Simulation summary

r²SCAN+U+rVV10 gives trigonal Tl3Mn2SnCl9 (No. 164) a m_e* in the ab plane of 0.56 mₑ and a m_e*[001] of 0.58 mₑ.

r2SCAN meta-GGA gives tetragonal LiAg2PS4 (No. 121) a m_e* in the ab plane of 0.39 mₑ and a m_e*[001] of 0.42 mₑ.

r²SCAN+rVV10 predicts that orthorhombic C9H8N2O7 (No. 43) has a m_e*[001] of 9.2 mₑ, a m_e* along a of 12 mₑ and an electron effective mass along [010] of 13 mₑ.

r2SCAN meta-GGA predicts that hexagonal lutetium scandate (LuScO3) (No. 185) has a m_e* in the ab plane of 0.66 mₑ.